{"compound": "DyNiSb", "space_group": "F4̄3m", "method": "DFT (PBEsol)", "net magnetic moment μ [μB/atom]": 1.6}